1. Co2B (space group I4/mcm): r²SCAN (remark: doubtful) element-resolved orbital moment for the most magnetic element 0.036 μ_B
2. ThCr2Si2-type BaPd₂As₂, under an applied pressure of 4.5 GPa: HSE12s average volume per atom 19.9 Å3/atom
3. Ni3In2Bi (space group P6/mmm), +0.75% biaxial strain in the (0001) plane: PBEsol average volume per atom 17.5 Å3/atom
4. orthorhombic BaPbAsCl (space group Pmm2, No. 25): LDA (remark: doubtful: it includes the strain energy of another functional's geometry) formation energy -1.08 eV atom⁻¹
5. tetragonal AlIrLi₂ (space group I4/mmm, No. 139): PBEsol (remark: doubtful) mean density of states in a window of roughly ±0.2 eV centred on EF 0.442 states/eV per atom, average Fermi velocity 6.085 10⁵ m/s
6. VMo3Se7Te (space group P3m1): rev-vdW-DF2 formation energy -0.63 eV atom⁻¹
7. cubic Fe (space group Fm3̄m, No. 225), sheared by +2.4% between the [001] and [110] axes: PBEsol+DMFT largest local d moment surviving at long times in the paramagnet 0.594 μ_B, maximum equal-time d-shell moment 1.906 μ_B, quasiparticle mass renormalization 1.862
8. TiMn2Fe5 (space group I4/mmm): MACE-MPA-0 (machine-learned potential) average volume per atom 11.6 Å3/atom
9. orthorhombic CoAg₂CuSn₂ (space group Immm, No. 71): SevenNet-l3i5 (machine-learned potential) (remark: not the ground state) average volume per atom 18.4 Å3/atom
10. hexagonal LiZnGe (space group P6₃/mmc, No. 194): PBEsol B0 58 GPa
11. tetragonal AuInGeSe₄ (space group I4̄, No. 82): r²SCAN formation energy -0.37 eV atom⁻¹
12. Ta2MoOs (space group Fm-3m), +4.5% biaxial strain in the (111) plane, other dimensions held: PBEsol mean density of states in a window of roughly ±0.2 eV centred on EF 0.273 states/eV per atom, average Fermi velocity 4.522 10⁵ m/s, strain energy per atom 114.1 meV/atom, direction-averaged in-plane stress σip (positive for tension) 23.13 GPa